compound	symmetry	functional	remark	static dielectric constant
Na3TaSe2Po2	Fmm2	PBEsol	doubtful	14.0